| formula | symmetry | case | functional | remark | result |
|---|---|---|---|---|---|
| GeSb2SeTe3 | R3m | - | rev-vdW-DF2 | - | cell length a 4.224 Å; unit-cell edge length c 40.43 Å; D_calc 6.203 g/cc; avg. NN distance rNN 2.936 Å; distance from selenium to the closest atom in its first coordination shell 2.870 Å; longest center-to-vertex distance in the Se coordination polyhedron 3.129 Å |
| SnSi6C7 | R3m | at 2 GPa | GFN1-xTB (tight binding) | - | volume 11.4 Å^3/atom |
| PdSO | R3m | - | DFT (LDA) | - | calculated energy band gap 0.54 eV |
| KLaSn2O6 | Amm2 | biaxially strained by +2% in the (010) plane | DFT-PBE | - | cell length a 8.432 Å; cell length b 5.724 Å; unit-cell edge length c 5.911 Å; D_calc 5.953 g/cc; avg. NN distance rNN 2.215 Å; distance from potassium to the closest atom in its first coordination shell 2.862 Å |
| La5Ni6Al9 | R-3m | - | DFT-PBE | - | cell length a 6.445 Å; unit-cell edge length c 33.29 Å |
| Al3P2As | Pmm2 | applied [001]–[100] shear of +1.2% | DFT (r2SCAN) | - | orientationally averaged effective hole mass (harmonic average) 0.345 m_e |
| LaLuSe3 | C2/m | - | DFT-PBEsol | - | electron effective mass m* 0.36 m_e |
| TiMoN2 | P-6m2 | in the HfMoN2 lattice | WC | without LO-TO splitting | top zone-centre optical mode 549 1/cm |
| Cd2SSe | Cm | Cm order with 50% unlike pairs | PET-OMAD-S (machine-learned potential) | - | E_form -0.60 eV/atom |
| NaNbS2 | P63/mmc | biaxially strained by -3% in the (10-10) plane | HSE06@PBE | - | calculated energy band gap 1.07 eV |
| O3-NaCrO2 | R-3m | - | DFT-PBE | - | volume 10.6 Å^3/atom |
| MgZnO2 | P-4m2 | - | SevenNet-0 (machine-learned potential) | - | E_form -2.06 eV/atom |